Crystal  Symmetry  System  Method  Remark  Result
Pt3Y5  P63/mcm  structure optimized with r2SCAN  LAK + Boltzmann transport with a constant mean free path  not checked against measurements  relative resistivity change in a transverse magnetic field (orbital effect, averaged over three axes, B times mean free path of 100 T nm) 2.8 %; relative resistivity change in a transverse magnetic field (orbital effect, averaged over three axes, B times mean free path of 1000 T nm) 62 %; longitudinal Lorentz-force magnetoresistance Δρ/ρ_0 (three-axis mean, B × mean free path = 100 T nm) 1.3 %; longitudinal Lorentz-force magnetoresistance Δρ/ρ_0 (three-axis mean, B × mean free path = 1000 T nm) 25 %
(111)-oriented SrTiO3/BaTiO3 perovskite superlattice  -  alternating 2 and 2 cation planes, zero stress  GGA-PBEsol  not checked against measurements  total energy relative to the perovskite end members (0.5 SrTiO3 + 0.5 BaTiO3) 22.1 meV per formula unit
elementary step SiHN(C(CH3)(NCH3))(CH3)* → SiH* + Me-amd* on the (10-11) surface of ruthenium  -  Me-amd: N,N'-dimethylacetamidinate  harmonic transition-state theory on optB88-vdW//rev-vdW-DF2  the same calculation in rev-vdW-DF2 missed its lab check on barriers  log10 k_fwd (s⁻¹) at 200 °C 9.3; log10 k_fwd (s⁻¹) at 300 °C 10.0; log10 k_fwd (s⁻¹) at 400 °C 10.4; log10 of the reverse rate coefficient in s⁻¹ per surface site at 300 °C, for unit coverages of the reacting species 4.8
the reaction CHCHCHC* → CCHCHC* + H* on Ni(111)  -  -  r2SCAN+rVV10//rev-vdW-DF2  not checked against measurements  reaction energy for separately adsorbed reactants and products -0.01 eV